DFT results

amorphous Si2N2O with 1.7 NH2, 3.4 OH and 3.4 NH per nm², recoil ejection of Si(NH2) from the surface, kick along the outward normal to the group Si(NH2) as a whole, which has 2 Si-O and 1 Si-N bonds to the surface and whose Si lies 2.33 Å below the highest atom, 1.18 nm² cell at 0 K by DFT-r2SCAN (remark: a learned potential made the glass) => pre-kick mean Si-O bond length to the surface 1.63 Å, d(Si–N) for the bond to the surface before the kick 1.73 Å, length of the group's internal Si-N bond before the kick 1.71 Å, mean d_N-H within the group before the kick 1.01 Å, net Bader charge on the group before the kick 2.40 e, net Bader charge of the kicked silicon atom prior to recoil 3.16 e